Cu substituting for Ru at the Σ7 (321)[-111] symmetric tilt grain boundary in CsCl-type RuAl, 3.0 solute atoms per nm²
functional: r2SCAN
shortest Cu-Al distance: 2.43 Å
shortest Cu-Ru distance: 2.72 Å
Bader charge of the Cu solute: -1.23 e
expansion normal to the boundary, relative to the clean one: -0.08 Å